With DFT-r2SCAN, we obtain for tetragonal Mg2 Na3 Rb2 Sb6 [P4mm] a calculated band-gap energy of 0.00 eV.